DFT results

With DFT (PBEsol), we obtain for the step along [1-11] on the (110) surface of Ta (space group Im-3m) (unreconstructed, one layer high) (remark: the same calculation in r2SCAN+rVV10 missed its lab check) an edge energy per length divided by that of the step parallel to [001] of 1.25 and an E$_{step}$ per unit length (extrapolated to L → ∞ from terrace widths L = 6.7–14.7 Å) of 178.5 meV/Å.